First-principles data

* cubic yttrium oxide, O-Ge pair (O$_{i}$–Ge$_{Y}$), defect charge +1, C1 point symmetry: RPBE at r²SCAN's lattice bond length r(O–O) in the defect center 1.485 Å